Computed values

formula & case & theory & remark & photon energy at which the O K-edge absorption cross section first reaches 0.25 Mb [eV] & O K-edge absorption centroid position in the 528–548 eV window [eV] & position of the 1st of 3 absorption peaks at the O K edge [eV] & photon energy of O K-edge absorption peak 2 of 3 [eV] & E_peak (O K-edge absorption, peak 3 of 3) [eV] \\
\hline
InGaZnO4 in a low-density amorphous state at 5.24 g/cm³ & O atom (neighbours Ga at 1.87 Å (which has 4 O), Ga at 1.91 Å (5 O), In at 2.14 Å (4 O); 3.65 Å from the defect) at an O vacancy (charge 0; the missing O was bonded to 2 In and 2 Zn; nearest metals In at 2.1 Å, In at 2.1 Å, Zn at 2.5 Å, Zn at 2.6 Å and Ga at 3.7 Å), 1 eV broadening, energy scale calibrated to ZnO's measured peak & LAK with a full core hole on r²SCAN geometries & such values missed their lab check; a learned potential made the glass; includes a lasting rearrangement of the glass & 531.92 & 538.76 & 535.3 & 536.9 & 539.5 \\